Formula, Symmetry, System, Method, Remark, Result
ferroelectric orthorhombic ZrO₂, -, bismuth replacing zirconium (Bi(Zr)), r2SCAN with HSE06 band edges, "spin-orbit coupling matters here, and is left out; the host's gap may be too narrow; this method missed its lab check", trap level Et − Ev (+1/-1) 1.96 eV; trap depth Ec − Et (+1/-1) 3.54 eV
triclinic HfZrO₄, P1̄, "interstitial carbon (Cᵢ), chemically ordered alloy", DD-RSH-CAM, a lower state may be missing; this method missed its lab check, trap level Et − Ev (+4/+2) 3.06 eV; trap depth Ec − Et (+4/+2) 3.46 eV; trap level Et − Ev (+2/0) 4.39 eV; trap depth Ec − Et (+2/0) 2.13 eV
GaN, -, "rhodium replacing gallium (Rh(Ga)), net spin moment: 1 μB for charge +1, 2 μB for charge 0", HISS, this method missed its lab check, trap level Et − Ev (+1/0) 1.54 eV; trap depth Ec − Et (+1/0) 2.52 eV
beta-MoSi₂, -, bismuth replacing silicon (Bi(Si)), DD-RSH-CAM + a hydrogenic model with r2SCAN's band mass, "an unsure finite-size correction; spin-orbit coupling matters here, and is left out; this method missed its lab check", trap level Et − Ev (+1/0) 0.36 eV; trap depth Ec − Et (+1/0) 0.00 eV
W monovacancy in a freestanding 2H-phase WS₂ monolayer, -, -, hybrid DFT (HSE06), a charge is only barely stable; such values missed their lab check, trap level Et − Ev (-1/-2) 2.31 eV; trap depth Ec − Et (-1/-2) 0.05 eV; charge-state transition energy E(-1/-2) on the absolute vacuum scale -3.80 eV
α-quartz SiO₂, -, "mercury replacing silicon (Hg(Si)), net spin moment: 1 μB for charge +1, 0 μB for charge 0", DD-r2SCAN, it has rearranged away from the named sites; the same atoms are lower as another defect, trap level Et − Ev (+1/0) 2.39 eV; trap depth Ec − Et (+1/0) 8.19 eV
adsorbed H atom on an isolated single layer of 2D antimony in the buckled honeycomb phase, -, -, r2SCAN+rVV10, such values missed their lab check, trap level Et − Ev (+1/0) 0.32 eV; trap depth Ec − Et (+1/0) 1.18 eV; charge-state transition energy E(+1/0) on the absolute vacuum scale -4.75 eV; trap level Et − Ev (0/-1) 1.15 eV; trap depth Ec − Et (0/-1) 0.35 eV; charge-state transition energy E(0/-1) on the absolute vacuum scale -3.92 eV
β-Ga₂O₃, -, interstitial argon (Arᵢ), DD-RSH-CAM, the carriers may be the host's own; a lower state may be missing; the guest may have taken a host atom's site; the host's gap may be too wide; this method missed its lab check, trap level Et − Ev (+2/0) 3.35 eV; trap depth Ec − Et (+2/0) 2.39 eV
substitutional B on the N site (B_N) in freestanding monolayer h-BN, -, -, r2SCAN+rVV10, such values missed their lab check, trap level Et − Ev (+1/0) -0.44 eV; charge-state transition energy E(+1/0) on the absolute vacuum scale -6.48 eV; trap level Et − Ev (0/-1) 3.11 eV; charge-state transition energy E(0/-1) on the absolute vacuum scale -2.93 eV
GaAl7N8, Cm, "H on N's site, an ordered alloy, on the 4b site with 3 Al + 1 Ga neighbours at a mean 1.90 Å", r2SCAN with HSE06 band edges, a charge may not be stable; the host's gap may be too narrow, trap level Et − Ev (-1/-2) 5.19 eV; trap depth Ec − Et (-1/-2) 0.04 eV
Ge, -, "interstitial manganese (Mnᵢ), lowest-energy configuration for each charge state", hybrid DFT (HSE06), -, "trap level Et − Ev (+2/+1) 0.50 eV; ∂(ε(+2/+1) − E_VBM)/∂P -29 meV/GPa; pressure coefficient of the (+2/+1) transition level relative to the conduction band, as depth below the CBM 79 meV/GPa"
hexagonal La₂O₃, P3̄m1, phosphorus replacing lanthanum (P(La)), DD-RSH-CAM, r2SCAN misplaces the host's 4f levels; the host's gap may be too wide, trap level Et − Ev (+2/0) 4.64 eV; trap depth Ec − Et (+2/0) 1.64 eV
N on O's site in amorphous Ga-Zn oxide (Ga:Zn = 1:5), -, "at an O site originally bonded to Ga at 1.82 Å, Zn at 1.94 Å, Zn at 2.07 Å, Zn at 2.11 Å", hybrid DFT (HSE06), "a learned potential made the glass; not checked against measurements, and a related check on crystals missed; one site in one model; includes a lasting rearrangement of the glass", trap level Et − Ev (+1/-1) 1.65 eV
substitutional Ti on the Se site in freestanding 1T-PtSe₂ monolayer, -, -, hybrid DFT (HSE06), the same atoms are lower as another defect; such values missed their lab check, trap level Et − Ev (+1/0) -0.13 eV; trap depth Ec − Et (+1/0) 2.11 eV; charge-state transition energy E(+1/0) on the absolute vacuum scale -6.27 eV; trap level Et − Ev (0/-1) 1.31 eV; trap depth Ec − Et (0/-1) 0.67 eV; charge-state transition energy E(0/-1) on the absolute vacuum scale -4.83 eV
one N atom replacing one O atom in amorphous In-Zn oxide (In:Zn atomic ratio 2:1), -, "site: O, original coordination: 4 In (2.05, 2.10, 2.20, 2.34 Å)", DFT (r2SCAN), "a learned potential made the glass; not checked against measurements, and a related check on crystals missed; one site in one model; in a larger cell the conduction band may take its electrons", trap level Et − Ev (+1/-1) 1.23 eV
InGaZnO4, P2/m, "Hg on Ga's site, with its cations ordered, net spin 1 μB at charge 0 and 0 μB at charge -1", HISS, this method missed its lab check, trap level Et − Ev (0/-1) 1.53 eV; trap depth Ec − Et (0/-1) 2.52 eV